Calculations on Zr2TiMnS6 (R3) with DFT (r2SCAN) (remark: doubtful) yield a density of states within about 0.4 eV of the Fermi level of 0.373 states/eV per atom, a spin polarisation near the Fermi level of -41.41 % and a largest spin moment on one atom of 4.080 μB.
Calculations on CaCu2O4 (Pmna) with hybrid DFT (HSE06) yield a lattice constant a of 5.253 Å, a lattice constant b of 3.991 Å and a lattice constant c of 8.213 Å.
With hybrid DFT (HSE06), we obtain for substitutional Ti on the Al site (Ti_Al) in B2 IrAl (1/16 substitution) a substitution energy of 0.32 eV.
With HSE03, we obtain for ScRhAs (P-62m) a computed band gap of 0.00 eV.
Calculations on a sheet of AgSeO3 (P21/m) (layer number N = 1) with DFT (LDA) yield a density of states within about 0.2 eV of the Fermi level of 0.627 states/eV per atom.
Calculations on BaAu6Si8 (R-3) with MS-B86bl yield a density of states within about 0.4 eV of the Fermi level of 0.343 states/eV per atom.
With MS-PBEl, we obtain for PrCo2Si2 (I4/mmm) a density of states within about 0.2 eV of the Fermi level of 2.064 states/eV per atom, a spin polarisation near the Fermi level of 11.88 % and a largest spin moment on one atom of 0.105 μB.
Calculations on substitutional C on the N site (C_N) in ScZrN2 (R-3m) (1/14 substitution) with SevenNet-0 (machine-learned potential) yield a substitution energy of 1.93 eV.